Compound; Space group; Case; Theory; Remark; Result
pyrite-type SiN₂; -; -2.4% biaxial strain in the (001) plane; r2SCAN meta-GGA; -; volume 7.0 A^3/atom
Bi₂O₂Te; I4/mmm; +1% uniaxial strain along [110]; MS2; -; DOS near E_F (about ±0.2 eV) 0.057 states/eV per atom
Zr₆PdBi₂; P6̄2m; -; SevenNet-0 (machine-learned potential); without LO-TO splitting; maximum zone-center phonon frequency (no LO-TO splitting) 180 1/cm
AgAlSiO₄; I4̄; -; DFT-LDA; -; computed lowest direct bandgap 2.505 eV